alpha-alumina in R3̄c, Se_O defect, charge +1, spin 1/2, about C2 symmetry, nucleus: Se with 4 Al at 2.18 to 2.33 Å, part of the defect and with the most spin by r2SCAN on HSE06 geometries (remark: this charge is never the stable one; the isotropic part lacks core polarization; in a test radical the isotropic part was over 25% off the all-electron value) → selenium-77 isotropic hfcc 75.5 MHz, anisotropic ⁷⁷Se hyperfine coupling constant b (A∥ = a + 2b) 370 MHz
wurtzite Al0.75Sc0.25N with Hf on 6.25% of the cation sites and compensating vacancies on 2.08% of the cation sites, (0001) film at 0% biaxial strain, one quasi-random Al32Sc12Hf3N48 cell, lowest unconstrained path found for polarization reversal in 48 formula units by PBEsol (remark: not checked against measurements) → switching barrier E_b 52.5 meV per formula unit
bare (110) face of InAs, Cl atom (bonded to In of the surface) of the adsorbed product of the step HfCl4 → HfCl3* + Cl*, adsorbate coverage of 0.64 per nm² by r2SCAN ΔSCF on r2SCAN+rVV10 geometries (remark: not checked against measurements; the product may have lower forms) → Cl 2p3/2 XPS chemical shift referenced to the Cl atom bonded to Hf in the free HfCl₄ molecule -3.71 eV, ΔBE_initial(Cl 2p3/2) vs. Cl bonded to Hf in HfCl₄(g) -1.83 eV, electronic relaxation part of the chlorine 2p3/2 XPS shift, referenced to Cl attached to Hf in HfCl₄ vapour -1.88 eV
amorphous InZnO_x (In/Zn = 2/1), In atom (bonded to 6 O at 2.05 to 2.48 Å), defect-free quenched configuration #3 by r2SCAN (remark: such values missed their lab check, which had only other elements; a learned potential made the glass) → indium-115 quadrupolar coupling C_Q -279 MHz, electric field gradient asymmetry parameter 0.17